{"formula": "Cs8HBr4Cl3", "sg": "R-3m", "xc": "r²SCAN+rVV10", "number of electrons in occupied 5p states per Cs atom": 6.0, "DOS-weighted average of E − E_VBM over occupied Cs 5p states [eV]": -8.01, "number of electrons in occupied 1s states per H atom": 1.6, "DOS-weighted average of E − E_VBM over occupied H 1s states [eV]": -0.03, "number of electrons in occupied 4p states per Br atom": 5.8, "DOS-weighted average of E − E_VBM over occupied Br 4p states [eV]": -2.01}
{"formula": "BaNi3Ga2", "sg": "C2/m", "xc": "r2SCAN meta-GGA", "number of electrons in occupied 5p states per Ba atom": 5.9, "mean energy of the filled barium 5p states measured from the Fermi level [eV]": -13.72, "number of electrons in occupied 3d states per Ni atom": 8.9, "mean energy of the filled nickel 3d states measured from the Fermi level [eV]": -1.74, "number of electrons in occupied 4s states per Ga atom": 1.4, "mean energy of the filled gallium 4s states measured from the Fermi level [eV]": -6.61}
{"formula": "Sc3Cu4Si2", "sg": "P-62m", "xc": "r2SCAN meta-GGA", "average Sc Bader charge [e]": 1.56, "average Cu Bader charge [e]": -0.52, "average Si Bader charge [e]": -1.29}
{"formula": "orthorhombic perovskite strontium hafnate", "sg": "Pnma", "xc": "r2SCAN meta-GGA", "average QTAIM atomic volume of Sr [Å3]": 16.3, "average QTAIM atomic volume of Hf [Å3]": 9.8, "average QTAIM atomic volume of O [Å3]": 14.1}
{"formula": "SrLa2Pt9", "sg": "R-3m", "xc": "r2SCAN meta-GGA", "modulus of rigidity [GPa]": 54.0, "elastic modulus (E) [GPa]": 146, "Poisson coefficient": 0.35, "density ρ [g/cm3]": 15.2, "hydrostatic bulk modulus [GPa]": 163, "elastic anisotropy (universal index)": 0.40}
{"formula": "Y2Sc2Ge2O", "sg": "I4/mmm", "xc": "r2SCAN meta-GGA", "modulus of rigidity [GPa]": 64.5, "elastic modulus (E) [GPa]": 158, "Poisson coefficient": 0.23, "density ρ [g/cm3]": 5.13, "hydrostatic bulk modulus [GPa]": 96.6, "elastic anisotropy (universal index)": 0.20}
{"formula": "PtAg15", "sg": "P-6m2", "xc": "r2SCAN meta-GGA", "number of electrons in occupied 5d states per Pt atom": 9.3, "mean energy of the filled platinum 5d states measured from the Fermi level [eV]": -2.30, "number of electrons in occupied 4d states per Ag atom": 9.9, "mean energy of the filled silver 4d states measured from the Fermi level [eV]": -4.68}
{"formula": "Zr2Pd2Bi", "sg": "P4/mbm", "xc": "r2SCAN meta-GGA", "theoretical band gap [eV]": 0.00}